the lanthanum manganese gallium oxide LaMn3Ga4O12 (Im-3) was studied in r²SCAN+U, where its E_form equals -2.3 eV per atom. Within DFT-r2SCAN, Ga2VO4 (Imma) is found to have an E_form of -2.1 eV per atom.